compound & case & theory & remark & result \\
\hline
sixth transition state in the aqueous oxidation of the Ge-Si bond of Ge(OH)3-SiH3 (a cluster model of SiGe) by peracetic acid with HF & 3 further explicit waters, etchant at 1 mol/L, its parts already together, multistep oxidation; at this point: H transfer & ωB97M-V/SMD//B3LYP-D4 & - & IAO charge on the central Ge atom 0.88 e; IAO partial charge of the leaving silicon atom 1.07 e \\
OH-terminated SiO2(101) (α-cristobalite, single silanols, 4.9 OH nm⁻²) & etch step (*O)SiF(CH3)2 + HF(g) + NH3(g) → *OH + NH3(g) + SiF2(CH3)2(g) (HF breaking the last Si-O back bond, with NH3 as the proton's relay), simulation cell of 1.63 nm² & transition-state theory on HSE06-D3(BJ)//r2SCAN+rVV10 with a ωB97M-V cluster correction & r2SCAN+rVV10 missed its lab check on barriers; a barrierless path may exist; a higher saddle may lie on the way; a proton is already shared or passed in the adsorbed state; the products lie above the transition state & log10 k (k in s⁻¹, reaction from the adsorbed state, 25 °C) -3.2; log10 k (k in s⁻¹, reaction from the adsorbed state, 250 °C) 3.8; log10 k (k in s⁻¹, reaction from the adsorbed state, 600 °C) 7.5 \\
vacuum-separated HfO2 (111) slab containing 6 cation planes and constructed from the non-centrosymmetric orthorhombic structure (space group Pca2_1) & polar direction c, 1×2 lateral cell, positive face capped with 2 OH⁻ and negative face with 2 H⁺, 2 Y atoms on the Hf sublattice and 1 vacant O site per 90 Å² cell, dopants confined to the outermost cation layer of the positive-polarity face & LDA on r2SCAN+rVV10 geometries & not checked against measurements & dopant formation energy with bixbyite Y2O3 as source and monoclinic HfO2 as sink -1.173 eV per Y \\
6-layer AbACaCAbABcBCaCAbA WS2 & stacking listed bottom to top, anions in uppercase & DFT (LDA) & not checked against measurements & calculated E_g 0.84 eV \\